RPBE run on ScAlB4 (#47) finished: N(E) within ~0.2 eV of EF = 0.233 states/eV per atom
DFT (LDA) run on TiMoN (#119), uniaxial [001] strain of +2% finished: N(E) within ~0.2 eV of EF = 0.535 states/eV per atom, E_strain = 3.478 meV/atom, uniaxial stress (tension positive) = 4.612 GPa
optB88-vdW run on CaAu2Cd (Fm-3m), on the lattice of CaPd2Cd finished: N(E) within ~0.2 eV of EF = 0.373 states/eV per atom, Fermi-surface average of vF = 9.565 10⁵ m/s
DFT-PBE run on Si4Ge3 (#12) finished: N(E) within ~0.2 eV of EF = 0.339 states/eV per atom
RPBE run on Li2NbOsSe6 (#146) finished: N(E) within ~0.2 eV of EF = 0.669 states/eV per atom
DFT-PBE run on C40 NbSi2 finished: N(E) within ~0.2 eV of EF = 0.395 states/eV per atom
SCAN run on Ti2Ru3RhAl2 (#123), (001) biaxial strain, ε = -1% finished: N(E) within ~0.2 eV of EF = 0.281 states/eV per atom
LAK run on ordered In0.5Ga0.5 (#12) finished: N(E) within ~0.2 eV of EF = 0.370 states/eV per atom, Fermi-surface average of vF = 14.54 10⁵ m/s